Formula, System, Functional, Remark, Result
O2* on Ir(111) at an acac precoverage of 3.1 nm⁻², "1.61 nm² cell, acac: acetylacetonate", r2SCAN+rVV10//rev-vdW-DF2, the same calculation in rev-vdW-DF2 missed its lab check on clean surfaces; the layer rearranges into a lower form than its reference; an adsorbed state may be short-lived; the layer has a lower arrangement that the search missed; the search may have missed a lower arrangement of the layer, E_ads (negative if bound) -1.47 eV
HfBr4 on 1 ML fcc-site H preadsorbed on Ru(0001), molecularly adsorbed at 0.99 per nm², rev-vdW-DF2, not checked against measurements, adsorption energy E_ads (negative = exothermic) -0.47 eV
"H2O on the AlN(10-10) surface, terminated by F on the outermost Al and H on the outermost N, one per atom", molecularly adsorbed at 1.08 per nm², HSE06-D3//r2SCAN+rVV10, not checked against measurements, adsorption energy E_ads (negative = exothermic) -0.63 eV
CF2 on hydroxylated α-cristobalite SiO2(101) with 4.9 Q3 silanols per nm², molecularly adsorbed at 0.61 per nm², CCSD(T)-corrected RPA+rSE//r2SCAN+rVV10, "not checked against measurements; at best metastable, as a reacted form is lower in r2SCAN+rVV10", adsorption energy E_ads (negative = exothermic) -0.32 eV
XeF2 adsorbate on a clean amorphous InGaZnO4 substrate, molecularly adsorbed at 0.86 per nm², RPBE-D3//r2SCAN+rVV10, "not checked against measurements; one small patch, and a learned potential made the glass; at best metastable, as a reacted form is lower in r2SCAN+rVV10", adsorption energy E_ads (negative = exothermic) -0.50 eV
"AlHMe2 adsorbed on hydroxylated monoclinic HfO2(-111), with 2.3 terminal OH and 2.3 bridging OH per nm²", molecularly adsorbed at 0.76 per nm², HSE06-D3//r2SCAN+rVV10, "not checked against measurements; counts from the monomer, though the vapour can be largely dimers; a bond of the surface opens", adsorption energy E_ads (negative = exothermic) -2.84 eV
SiH4 adsorbed on single-layer WS2 without a substrate, molecularly adsorbed at 0.72 per nm², HSE06-D3//r2SCAN+rVV10, not checked against measurements, adsorption energy E_ads (negative = exothermic) -0.32 eV
"AlMe2Cl adsorbed on fluorinated rutile TiO2(110), with 5.2 terminal F and 5.2 bridging F per nm²", molecularly adsorbed at 0.87 per nm², HSE06-D3//r2SCAN+rVV10, "not checked against measurements; its spin isn't that in which it was relaxed; the program warned about an electronic state; the gap nearly closes, so it's sensitive to the cell and method; depends on the slab's thickness; counts from the monomer, though the vapour can be largely dimers; the surface is metastable, as it has a lower form; at best metastable, as a reacted form is lower in r2SCAN+rVV10", adsorption energy E_ads (negative = exothermic) -0.88 eV
C2H2 on the hydroxylated (-111) facet of monoclinic-phase ZrO2 bearing 4.5 bridging OH nm⁻², molecularly adsorbed at 0.75 per nm², r2SCAN+rVV10, not checked against measurements; a bond of the surface opens, adsorption energy E_ads (negative = exothermic) -0.65 eV
O2 on the Ni/Si-terminated (111) surface of NiSi, -, RPBE//rev-vdW-DF2, the same calculation in rev-vdW-DF2 missed its lab check, E_ads (negative if bound) -2.51 eV; formation energy w.r.t. H2O(g) + H2(g) 2.21 eV
"Mo(NMe2)4 adsorbed on Si(100)-(2×1), with one OH and one H on each dimer, and every OH on the same side of the row", "coverage 0.85 per nm², intact", RPBE-D3//r2SCAN+rVV10, "not checked against measurements; the gap nearly closes, so it's sensitive to the cell and method", adsorption energy E_ads (negative = exothermic) -0.81 eV
"N2 on the silicon-terminated PtSi(011) surface, Miller index referred to axes b < a < c", -, rev-vdW-DF2, this method missed its lab check, E_ads (negative if bound) -0.11 eV; formation energy w.r.t. NH3(g) + H2(g) 1.58 eV